Computed values

- Cd1 In4 O8 Zn1 (F$\bar{4}$3m, cubic), neutral native In interstitial, 28-atom cell, from the pure elements: rSCAN (remark: doubtful: it includes the strain energy of another functional's geometry) E$_{form}$ 4.3 eV
- delta-Pd$_{2}$Al$_{3}$, neutral O interstitial, 30-atom cell, Pd-rich: PBEsol E$_{form}$ -1.8 eV
- Al5GaN6 (P31m), neutral Ga-on-Al antisite (site 1 of 2), 36-atom cell, from the pure elements: SevenNet-l3i5+D3(BJ) (machine-learned potential) E$_{form}$ 1.9 eV
- As5 Ga1 In5 P1 (P3m1, trigonal), neutral As-site vacancy (site 5 of 5), 36-atom cell, from the pure elements: LDA (remark: doubtful: it includes the strain energy of another functional's geometry) E$_{form}$ 2.7 eV
- As1 S1 Sb1 Te2, neutral Sb antisite on the Te site (3-fold site) in a sheet, under +1.6% of biaxial strain in its plane, 35-atom cell, from the pure elements: LDA E$_{form}$ 0.6 eV
- O1 Si1 Zr1 (P4/nmm, tetragonal), neutral O-site vacancy, 24-atom cell, from the pure elements: PBE (remark: doubtful: it includes the strain energy of another functional's geometry) E$_{form}$ 5.0 eV
- C2 Cs2 Pt1 (P$\bar{3}$m1, trigonal), neutral C-site vacancy, 30-atom cell, from the pure elements: PBE (remark: doubtful: it includes the strain energy of another functional's geometry) E$_{form}$ 4.1 eV
- ordered Ga$_{0.5}$Al$_{0.5}$N (P3m1, trigonal), neutral Al antisite on the Ga site (site 2 of 3), 48-atom cell, from the pure elements: PET-OMat-S (machine-learned potential) E$_{form}$ -1.9 eV
- Li2 Nb1 O6 Ta1 (R3, rhombohedral), neutral O-site vacancy (site 2 of 2), 40-atom cell, from the pure elements: PBE E$_{form}$ 6.1 eV
- SnSiC2 (P3m1), neutral C vacancy (next to 4 Si), 32-atom cell, from the pure elements: PBE (remark: doubtful: it includes the strain energy of another functional's geometry) E$_{form}$ 2.9 eV
- ordered Mg$_{0.4}$Zn$_{0.6}$O (R3m, rhombohedral), neutral native Mg interstitial, 30-atom cell, from the pure elements: PBE E$_{form}$ 0.7 eV
- Si3C (P3m1), neutral Si-on-C antisite (site 1 of 3), 36-atom cell, C-rich: PBEsol (remark: doubtful: it includes the strain energy of another functional's geometry) E$_{form}$ -1.1 eV
- ordered Ta$_{0.5}$Nb$_{0.5}$S$_{2}$ (P$\bar{6}$m2, hexagonal), neutral C interstitial, 24-atom cell, from the pure elements: r2SCAN+SOC (remark: doubtful: it includes the strain energy of another functional's geometry) E$_{form}$ 3.2 eV
- ordered Sn$_{0.375}$Si$_{0.625}$ (P$\bar{4}$3m, cubic), neutral Si-site vacancy (next to 1 Si and 3 Sn), 32-atom cell, Sn-rich: r2SCAN+rVV10 (remark: doubtful: it includes the strain energy of another functional's geometry) E$_{form}$ 2.4 eV
- B1 Be2 F2 K1 O3 (R32, rhombohedral), neutral native O interstitial, 36-atom cell, from the pure elements: PBE E$_{form}$ 2.2 eV
- GeHf5N8 (Pm), neutral N vacancy (site 4 of 8), 28-atom cell, from the pure elements: PBE (remark: doubtful: it includes the strain energy of another functional's geometry) E$_{form}$ 0.8 eV
- LiGeNbO5 (Pnma), neutral O vacancy (site 1 of 4), 32-atom cell, from the pure elements: BLYP (remark: doubtful: it includes the strain energy of another functional's geometry) E$_{form}$ 2.8 eV
- ordered Si$_{0.875}$Ge$_{0.125}$ (Cm, monoclinic), neutral Ge-site vacancy, 32-atom cell, Si-rich: PBE E$_{form}$ 3.0 eV
- FeIr3 (Pm-3m), neutral Ir vacancy, 32-atom cell, Fe-rich: PBEsol (remark: doubtful) E$_{form}$ 1.5 eV
- Pt4 S1 Se3 Te4 (P3m1, trigonal), neutral Cu interstitial, 36-atom cell, from the pure elements: LDA (remark: doubtful: it includes the strain energy of another functional's geometry) E$_{form}$ 1.1 eV
- InAlAsP (Pmm2), neutral As vacancy, 32-atom cell, from the pure elements: PET-OMat-S (machine-learned potential) E$_{form}$ 2.5 eV
- Mo3 S8 Ti1 (P$\bar{6}$m2, hexagonal), neutral Mo-site vacancy (site 2 of 2), 36-atom cell, from the pure elements: LDA (remark: doubtful: it includes the strain energy of another functional's geometry) E$_{form}$ 7.1 eV
- B20 ruthenium monosilicide, neutral Ru-site vacancy, 32-atom cell, Ru-rich: LDA E$_{form}$ 1.5 eV
- CuPt-ordered Ga2AsSb (R3m), neutral Ga interstitial, 28-atom cell, from the pure elements: revPBE+D3(BJ) (remark: doubtful: it includes the strain energy of another functional's geometry) E$_{form}$ 1.4 eV